Simulation summary

gas-phase dissociative ionization e⁻ + Co(CO)(NO)(NCMe) → Co(CO)(NCMe) + NO⁺ + 2 e⁻, NCMe: acetonitrile by r²SCAN-D4//ωB97X-D3(BJ) (remark: not checked against measurements; the double hybrid and the other functionals disagree) => thermodynamic threshold energy at 0 K 11.77 eV
the gas-phase dissociative ionization e⁻ + CuCl(NCMe) → Cu(NCMe)⁺ + Cl + 2 e⁻, NCMe: acetonitrile by PBE0-D3(BJ)//ωB97X-D3(BJ) (remark: not checked against measurements) => thermodynamic threshold energy at 0 K 10.62 eV
gas-phase ion-pair formation e⁻ + AlH2(nBu) → AlH(nBu)⁺ + H⁻ + e⁻ by ωB97M-V//ωB97X-D3(BJ) (remark: not checked against measurements) => thermodynamic threshold energy at 0 K 8.73 eV
Ir⁺ + NH2⁻ ion-pair channel in electron collisions with gas-phase Ir(NH2) by PBE0-D3(BJ)//ωB97X-D3(BJ) (remark: not checked against measurements; a ground state's spin is unsure) => thermodynamic threshold energy at 0 K 11.35 eV
EI fragmentation HfO(OH) + e⁻ → [OH]⁺ + HfO + 2e⁻ (gas phase) by ωB97M-V//ωB97X-D3(BJ) (remark: not checked against measurements) => thermodynamic threshold energy at 0 K 17.58 eV
dissociative electron ionisation of an isolated SiBrI2 molecule into SiBrI⁺, atomic iodine and 2 outgoing electrons by r²SCAN-D4//ωB97X-D3(BJ) (remark: not checked against measurements) => thermodynamic threshold energy at 0 K 10.48 eV
gas-phase dissociative ionization e⁻ + AsH2(OEt) → AsH(OEt) + H⁺ + 2 e⁻ by PBE0-D3(BJ)//ωB97X-D3(BJ) (remark: not checked against measurements) => thermodynamic threshold energy at 0 K 16.51 eV
the gas-phase dissociative electron attachment e⁻ + c-C3H6 → C3H5 (SMILES [CH]1CC1) + H⁻, parent molecule: cyclopropane by B2GP-PLYP-D3(BJ)//ωB97X-D3(BJ) (remark: not checked against measurements) => thermodynamic threshold energy at 0 K 4.02 eV
dissociative electron ionisation of an isolated ScOCl molecule into ScCl⁺, atomic oxygen and 2 outgoing electrons by CCSD(T)//ωB97X-D3(BJ) (remark: not checked against measurements; a large triples correction) => thermodynamic threshold energy at 0 K 13.78 eV
gas-phase dissociative ionization e⁻ + Mo(Me-amd)2 → Mo(Me-amd)⁺ + Me-amd + 2 e⁻, Me-amd: N,N'-dimethylacetamidinato by ωB97M-V//ωB97X-D3(BJ) (remark: not checked against measurements) => thermodynamic threshold energy at 0 K 10.01 eV
gas-phase dissociative ionization e⁻ + Y(OMe)2 → Y(OMe)⁺ + OCH3 + 2 e⁻ by PBE0-D3(BJ)//ωB97X-D3(BJ) (remark: not checked against measurements) => thermodynamic threshold energy at 0 K 10.25 eV
ReO2⁻ formation by electron attachment to gas-phase ReO2F with loss of a neutral fluorine atom by CCSD(T)//ωB97X-D3(BJ) (remark: not checked against measurements; some of this molecule's thresholds have a large triples correction) => thermodynamic threshold energy at 0 K 3.57 eV
gas-phase dissociative ionization e⁻ + Ta(allyl)Cl4 → TaCl4⁺ + allyl + 2 e⁻ by ωB97M-V//ωB97X-D3(BJ) (remark: not checked against measurements) => thermodynamic threshold energy at 0 K 9.10 eV
electron-impact cracking of GaH2(PH3) gas to GaH2⁺ + PH3 + 2e⁻ by r²SCAN-D4//ωB97X-D3(BJ) (remark: not checked against measurements) => thermodynamic threshold energy at 0 K 7.76 eV
EI fragmentation TaO(OH)2 + e⁻ → [OH]⁺ + TaO(OH) + 2e⁻ (gas phase) by r²SCAN-D4//ωB97X-D3(BJ) (remark: not checked against measurements) => thermodynamic threshold energy at 0 K 18.58 eV
dissociative (e,2e) reaction of gas-phase BI leading to I⁺ and atomic B by B2GP-PLYP-D3(BJ)//ωB97X-D3(BJ) (remark: not checked against measurements) => thermodynamic threshold energy at 0 K 13.58 eV
gas-phase ion-pair dissociation e⁻ + TaCl(OH) → Ta(OH)⁺ + Cl⁻ + e⁻ by CCSD(T)//ωB97X-D3(BJ) (remark: not checked against measurements; a ground state's spin is unsure) => thermodynamic threshold energy at 0 K 8.48 eV
gas-phase dissociative electron attachment e⁻ + GaH(OMe)2 → GaH(OMe)⁻ + OCH3 by r²SCAN-D4//ωB97X-D3(BJ) (remark: not checked against measurements) => thermodynamic threshold energy at 0 K 2.19 eV
the gas-phase ion-pair formation e⁻ + Co(MeCp)(CO) → Co(MeCp)⁻ + CO⁺ + e⁻ by B2GP-PLYP-D3(BJ)//ωB97X-D3(BJ) (remark: not checked against measurements; spin-contaminated) => thermodynamic threshold energy at 0 K 15.41 eV
gas-phase DEA channel SnCl3(NSi2H6) + e⁻ → SnCl3⁻ + NSi2H6 by ωB97M-V//ωB97X-D3(BJ) (remark: not checked against measurements) => thermodynamic threshold energy at 0 K -0.77 eV
gas-phase electron-impact dissociative ionization CH2FCl + e⁻ → H⁺ + CHFCl + 2e⁻ by B2GP-PLYP-D3(BJ)//ωB97X-D3(BJ) (remark: this method's mean absolute error is over its lab check's limit) => thermodynamic threshold energy at 0 K 17.68 eV
TaHF3 + H⁻ channel of DEA to gaseous TaH2F3 by r²SCAN-D4//ωB97X-D3(BJ) (remark: not checked against measurements) => thermodynamic threshold energy at 0 K 2.15 eV
gas-phase DEA channel Ir(CO)4 + e⁻ → Ir(CO)3⁻ + CO by PBE0-D3(BJ)//ωB97X-D3(BJ) (remark: not checked against measurements) => thermodynamic threshold energy at 0 K -1.01 eV
reaction GaH3(NH3)(g) + e⁻ → GaH2(NH3)⁻(g, weakly bound fragment complex) + H(g) by B2GP-PLYP-D3(BJ)//ωB97X-D3(BJ) (remark: not checked against measurements) => thermodynamic threshold energy at 0 K 2.87 eV
gas-phase electron-impact dissociative ionization HfH2Cl + e⁻ → H⁺ + HfHCl + 2e⁻ by PBE0-D3(BJ)//ωB97X-D3(BJ) (remark: not checked against measurements) => thermodynamic threshold energy at 0 K 16.74 eV
the gas-phase ion-pair formation e⁻ + TiCpF3 → TiF3⁻ + Cp⁺ + e⁻ by B2GP-PLYP-D3(BJ)//ωB97X-D3(BJ) (remark: not checked against measurements) => thermodynamic threshold energy at 0 K 10.54 eV
the gas-phase dissociative electron attachment e⁻ + IrH2Cl → IrH2⁻ + Cl by PBE0-D3(BJ)//ωB97X-D3(BJ) (remark: not checked against measurements; a ground state's spin is unsure) => thermodynamic threshold energy at 0 K 2.60 eV
gas-phase ion-pair dissociation e⁻ + SiOCl → SiO⁺ + Cl⁻ + e⁻ by B2GP-PLYP-D3(BJ)//ωB97X-D3(BJ) (remark: not checked against measurements) => thermodynamic threshold energy at 0 K 9.94 eV
gas-phase DEA channel Pd(PF3)2 + e⁻ → Pd(PF3)⁻ + PF3 by ωB97M-V//ωB97X-D3(BJ) (remark: not checked against measurements) => thermodynamic threshold energy at 0 K 0.65 eV
the gas-phase dissociative electron attachment e⁻ + AsOF → AsO + F⁻ by r²SCAN-D4//ωB97X-D3(BJ) (remark: not checked against measurements) => thermodynamic threshold energy at 0 K 1.57 eV
gas-phase dissociative electron attachment e⁻ + AlMe2(tBu) → AlMe(tBu) + CH3⁻ by ωB97M-V//ωB97X-D3(BJ) (remark: not checked against measurements) => thermodynamic threshold energy at 0 K 3.56 eV
the gas-phase ion-pair formation e⁻ + TaH2F2 → TaHF2⁺ + H⁻ + e⁻ by PBE0-D3(BJ)//ωB97X-D3(BJ) (remark: not checked against measurements) => thermodynamic threshold energy at 0 K 10.51 eV